{"compound": "NiSi (nickel monosilicide)", "space_group": "Pnma", "system": "bound B–vacancy pair, with the vacancy on the Si site,, B next to 6 Ni and 2 Si", "method": "r²SCAN", "ħω_min of the three B normal modes (frozen host) [meV]": 31, "second-lowest of the three local vibrational mode energies of B (host atoms fixed) [meV]": 39, "energy of the highest of the three local vibrational modes of B in a frozen host lattice [meV]": 57}
{"compound": "Al impurity at the bcc-Mo Σ11(113)[1-10] STGB", "system": "substituting for Mo 1.1 Å from the boundary plane, one solute atom per 0.99 nm²", "method": "r²SCAN", "remark": "this method missed its lab check", "segregation energy ΔE_seg from a bulk Mo substitutional site (negative if bound) [eV]": -0.09}
{"compound": "polar orthorhombic (Pca21) ZrO2 with Al on 6.25% of the cation sites, Ce on 3.12% of the cation sites and compensating vacancies on 1.56% of the O sites", "system": "stress-free, one quasi-random Zr29Al2CeO63 cell, uniform polarization reversal with the polar and spacer layers swapping roles", "method": "HSE06 on r2SCAN+rVV10 geometries", "remark": "not checked against measurements", "ferroelectric switching barrier [meV per formula unit]": 29.1}
{"compound": "diffusion of the Al vacancy along the metastable form of the coincidence interface of NiAl(110) with N-terminated wurtzite AlN(000-1)", "system": "matched at 8:11 surface cells, rotated by 12.4°, AlN strained by 3.7% and -2.7%", "method": "RPBE", "remark": "the same calculation in r2SCAN missed its lab check; an idealized interface; the clean interface may be only metastable", "[001] migration barrier [eV]": 2.47, "[1-10] migration barrier [eV]": 2.36, "lowest activation energy for migration along the boundary minus that in the bulk [eV]": 0.71, "migration barrier in the easiest direction minus the bulk's, plus the segregation energy [eV]": -0.74}
{"compound": "amorphous In-Zn-O with In:Zn = 2:1", "system": "O atom (bonded to 3 In and 1 Zn; 3.89 Å from the defect) at interstitial H (charge -1; as a hydroxyl; nearest metals In at 2.5 Å, Zn at 2.6 Å, In at 2.7 Å, In at 2.9 Å and In at 2.9 Å)", "method": "r²SCAN", "remark": "not checked against measurements; a learned potential made the glass; it may ionize in a larger cell; metals trap two of the electrons, and in HSE06 such forms are almost never as stable as charge +1; includes a lasting rearrangement of the glass; without the cell's charged background, about 0.2 eV higher per unit of positive charge; with the core hole its sign may differ", "ΔEB(O 1s, initial state) with respect to the pristine-film O average [eV]": 0.30, "O 1s binding energy shift without final-state effects, relative to the same atom in the absence of the defect [eV]": 0.07}
{"compound": "CH₃C(CH₃)O* → CH₃CCH₃* + O* on the Si-terminated C54-TiSi₂(111) surface", "method": "harmonic transition-state theory on RPBE//rev-vdW-DF2", "log10(kf/s⁻¹) at 200 °C": 7.4, "log10(kf/s⁻¹) at 300 °C": 8.5, "log10(kf/s⁻¹) at 400 °C": 9.2, "common logarithm of the rate constant of the back reaction in s⁻¹ per site, at 300 °C and unit coverages": 3.2, "reactive sticking coefficient at 300 °C (log10)": -9.9}
{"compound": "Pt (platinum)", "space_group": "Fm-3m", "system": "S adatom on the (111) surface, unreconstructed, with the A step (close-packed, with a square microfacet), on the vicinal (557) surface with terraces 13.6 Å wide, one S per 8.3 Å of step, with S at the step, in an fcc hollow, bonded to 2 Pt of the step's foot and 1 Pt of the terrace", "method": "GGA-PBEsol", "height relative to the unrelaxed step edge [Å]": -0.60, "signed horizontal distance from the ideal, unrelaxed step edge (downhill positive) [Å]": 2.41, "shortest S-Pt interatomic distance [Å]": 2.26}
{"compound": "non-crystalline HfOF₂", "system": "reaction Hf* + 4 F* + 3 HCl(g) → Hf vacancy + HfFCl3(g) + 3 HF(g) at a top Hf atom (originally bonded to 6 F), 1.39 nm² cell", "method": "r2SCAN+rVV10", "remark": "this method missed its lab check on which materials etch; one site of one small amorphous model", "ΔE_overall per atom removed [eV]": 3.51}
{"compound": "alpha-gallium(III) nitride", "system": "vacancy–Sc complex (VGa–ScGa), net spin 3 μB at charge 0 and 2 μB at charge -1", "method": "DD-r2SCAN", "remark": "the spin is unsure; such barriers missed their lab check, and real ones can be far lower", "electron capture barrier from Marcus theory (initial charge state 0) [eV]": 0.92}
{"compound": "OH-terminated bixbyite In₂O₃(111) with a bridging OH density of 3.4 nm⁻²", "system": "Hf atom (in C9H24HfN3; bonded to 3 N, and to 2 O of the surface) of the adsorbed product of the step O-H* + Hf(NEtMe)4 → O-Hf(NEtMe)3* + HNEtMe, coverage 0.56 per nm²", "method": "PBEsol ΔSCF on r2SCAN+rVV10 geometries", "remark": "not checked against measurements; the product may have lower forms; less sure for a transition metal in a compound", "Hf 4f7/2 core-level shift with respect to Hf bound to 4 N in gas-phase TEMAH [eV]": -0.67}
{"compound": "amorphous SiO₂ with a surface OH density of 4.1 nm⁻²", "system": "band of the bend of OH bonded to Si (mixed with the Si-O stretch of OH bonded to Si; motion of the slab's own bonds; the 2nd highest in wavenumber of 4 such; one mode per cell) at the reacting site before the step O-H* + Hf(NEtMe)4 → O-Hf(NEtMe)3* + HNEtMe, 1.5 nm² cell", "method": "GGA-PBEsol", "remark": "not checked against measurements; one small patch, and a learned potential made the glass", "infrared band strength per cell for out-of-plane polarisation [km/mol]": 0.0}
{"compound": "amorphous oxide with a metal composition of In:Ga:Zn = 3:2:1", "system": "In atom (bonded to 6 O; 3.69 Å from the defect) at an O vacancy holding one H (charge +1; as H on metal; the missing O was bonded to 3 In and 1 Ga; nearest metals In at 1.9 Å, In at 2.2 Å, In at 2.6 Å, Ga at 2.7 Å and In at 3.8 Å)", "method": "r²SCAN", "remark": "not checked against measurements; a learned potential made the glass; without the cell's charged background, about 0.2 eV higher per unit of positive charge; with the core hole its sign may differ", "ΔEB(In 1s, initial state) with respect to the pristine-film In average [eV]": 0.05, "In 1s binding energy shift without final-state effects, relative to the same atom in the absence of the defect [eV]": 0.04}